Calculated properties

Calculations on ZrCuSn2 (P4/nmm) with DFT (PBE) yield a ΔH_f of -0.33 eV/atom.
Calculations on SnPtS4 (P-3m1, #164) with PET-OMAD-S+D3(BJ) (machine-learned potential) (remark: doubtful: it relaxed to a cell whose proportions differ from the given one's by over 8%) yield a ΔH_f of -0.56 eV/atom.
When YAlO3 (perovskite, Pnma) is measured, the formation enthalpy is -1813.4 kJ/mol (298 K). Calculations on YAlO3 (yttrium orthoaluminate) (R-3c, #167) with MS2 (remark: doubtful: it includes the strain energy of another functional's geometry) yield a ΔH_f of -3.41 eV/atom.
With DFT (PBE), we obtain for TaNbN (P3m1, #156) a ΔH_f of -0.83 eV/atom.
With rev-vdW-DF2, we obtain for AlBNSb (P3m1, #156) a ΔH_f of 0.05 eV/atom.
Calculations on TiGeO4 (Pnc2, #30) with SevenNet-0 (machine-learned potential) yield a ΔH_f of -2.33 eV/atom.
With PBE+D3(BJ), we obtain for Ga2B2N3P (P3m1, #156) a ΔH_f of -0.13 eV/atom.
With rSCAN, we obtain for trirutile cobalt antimonate (remark: doubtful: it includes the strain energy of another functional's geometry) a ΔH_f of -1.60 eV/atom.
Calculations on LaPd2Ge2 (I4/mmm) with DFT (LDA) yield a ΔH_f of -0.89 eV/atom.
Calculations on Ge4Si (I-4m2, #119) with revTPSS yield a ΔH_f of 0.02 eV/atom.
With rVV10, we obtain for Zr2SeTe3 (P3m1) a ΔH_f of -0.84 eV/atom.
With DFT (LDA), we obtain for Al3GaO6 (R3, #146) (remark: doubtful: it includes the strain energy of another functional's geometry) a ΔH_f of -3.08 eV/atom.
Calculations on Ta2Nb5C7 (C2/m, #12) (C2/m-ordered, unlike-pair fraction 48%) with DFT (PBEsol) yield a ΔH_f of -0.65 eV/atom.
With MACE-MPA-0+D3(BJ) (machine-learned potential), we obtain for Ca2ZrPbO6 (P4/mmm, #123) a ΔH_f of -2.49 eV/atom.
With PBE+D3(BJ), we obtain for W3ReS4Se4 (P3m1, #156) a ΔH_f of -0.63 eV/atom.
Calculations on YInN2 (P4/mmm, #123) with DFT (PBE) yield a ΔH_f of -0.67 eV/atom.